NaCl-type SrO, at a pressure of 2 GPa; HSE06@PBE; calculated band gap: 5.0 eV [experimental value: SrO (Fm-3m) at ambient pressure: band gap = 5.8 eV]
YNbO4 (space group P-4m2, #115), at a pressure of 6 GPa; rVV10 (remark: doubtful); hole mass (harmonic mean over directions): 1.326 m_e